DFT results

Co₃Si (Pnma) by r2SCAN → electric field gradient V_zz at Si 1.90 ×10²¹ V/m², Si quadrupolar asymmetry parameter η_Q 0.22